Ba2Ag2Cu2SeS3 (Cm, No. 8) by MACE-MPA-0 (machine-learned potential) (remark: doubtful: the cell and its end members may not have kept one structure) → energy of mixing from BaAgCuSe2 and BaAgCuS2 in the Cmme structure 0.999 meV/atom